V_O at the 180° (010) domain wall in orthorhombic Pca2_1 Hf0.5Zr0.5O2, with the tetragonal pattern reversed and the polar layers in register, which is locally Pbca, cations ordered in planes that alternate along c, at +1% biaxial strain across the polar axis, charge 0, defect at (0.25, 0.25, 0.25) of the non-polar parent's cell, 4-fold O site, one defect per 53 Å² of wall by LDA on r2SCAN+rVV10 geometries (remark: not checked against measurements) → defect binding energy at the domain wall, where positive values favour binding 0.011 eV, abs(E_domain 1 − E_domain 2) of the defect 0.027 eV
V_O at the 180° (010) domain wall in orthorhombic Pca2_1 HfO2, locally Pbca, tetragonal mode reversed, no shift of the polar layers, q = +2, 3-coordinate O site, defect at (0.25, 0.75, 0.25) in the nonpolar parent cell, 53 Å² of wall per defect by LDA on r2SCAN+rVV10 geometries (remark: not checked against measurements; uncorrected for its images' field, which can attract the wall) → defect binding energy at the domain wall, where positive values favour binding -0.003 eV, abs(E_domain 1 − E_domain 2) of the defect 0.001 eV